First-principles data

CCHCHCHCHC* → CCHCHCHCC* + H* on Ir(111) already carrying 5.8 × 10¹⁴ O adatoms/cm², periodic surface cell of 1.03 square nanometres | optB88-vdW//rev-vdW-DF2 (remark: the same calculation in rev-vdW-DF2 missed its lab check on clean surfaces' barriers; the barrier may be too high, as the path starts above the reactants' lowest state) | activation barrier from the adsorbed reactant 1.88 eV | reverse activation barrier from the separately adsorbed products 1.41 eV | energy of the transition state less that on the clean surface, both relative to the gas 1.33 eV
gas-phase DEA reaction AlCl2(NC4H8) + e⁻ → AlCl(NC4H8)⁻ + Cl, ligand: pyrrolidino | B2GP-PLYP-D3(BJ)//ωB97X-D3(BJ) (remark: not checked against measurements) | thermochemical threshold energy at 0 K 3.38 eV